Simulation summary

vdW-DF-C09 run on monoclinic Hf₂PtSe₃Te₃ [Cm, #8], -2% uniaxial strain parallel to [010] finished: calculated E_gap = 0.20 eV
HISS run on MgHgZnSe3 [Cm] finished: average electron effective mass = 0.15 m0